DFT results

Crystal, Symmetry, Case, Method, Remark, Result, measured
monoclinic ordered Ta₀.₇₅Nb₀.₂₅S₂, #12, "phosphorus substitutional on sulfur (site 3 of 4), 6.25% P", rev-vdW-DF2, -, density of electronic states g(E) within roughly 0.4 eV on either side of the Fermi level 0.455 states/eV per atom, -
Hf3ZrS8, P-3m1, "sheet, 1 layer", revPBE, -, computed bandgap 1.20 eV, -
rhombohedral BiSbSe₂Te, #160, "nanosheet, 3 layers", DFT-LDA, -, VBM depth below vacuum 5.34 eV, -
rutile TiO2, P42/mnm, "neutral O interstitial, 24-atom cell", r²SCAN, -, greatest distance moved by any host atom 0.546 Å, -
CoAuTl2Al2, R-3m, "(11-20) surface, 6.3 Å film", r²SCAN, -, electron work function 4.17 eV, -
B₂FeNi, -, "thin film exposing the (010) face, about 7 Å thick (on the ordered crystal's own axes), with Mn for the outermost Fe", GGA-PBE, -, net magnetic moment μ 0.43 μB/atom, -
tetragonal GdNiSi (100), #129, 10.1 Å film, GGA-PBEsol, -, electron work function 3.29 eV, -
tetragonal ordered Si₀.₅Ge₀.₅, #119, "neutral vacant germanium site (next to 4 Ge), 30-atom cell, Si-rich", PET-MAD-S 1.6 (machine-learned potential), -, defect formation enthalpy ΔH_f 2.85 eV, -
B2 CoFe (110), #221, 5.9 Å film, GGA-PBE, -, net magnetic moment μ 2.21 μB/atom, -
cubic CuPt₂Zn (110), #225, 4.2 Å film, MACE-MPA-0 (machine-learned potential), -, E_surf 1.27 J/m2, -
ZnAl2P2I2, -, sheet, optB88-vdW, -, mean 2D Young's modulus 21.43 N/m, -
trigonal AlGaIn₂Te₄, #156, -, HSE06@PBE, -, computed bandgap 0.93 eV, -
zinc-blende cadmium(II) sulfide, -, -, HSE06@PBE, -, computed bandgap 2.05 eV, "band gap = 2.42 eV (sphalerite, 298 K)"
monoclinic ordered Ga₀.₅Al₀.₅Sb, #6, "neutral vacant gallium site (site 2 of 3), 24-atom cell, from the pure elements", r²SCAN, doubtful, defect formation enthalpy ΔH_f 2.55 eV, -
Hf2TaC3, Immm, -, r²SCAN, -, density of electronic states g(E) within roughly 0.4 eV on either side of the Fermi level 0.206 states/eV per atom, -
hexagonal ordered InSe₀.₅S₀.₅, #186, "nanosheet, 2 layers", r2SCAN+D3(BJ), -, computed bandgap 1.59 eV, -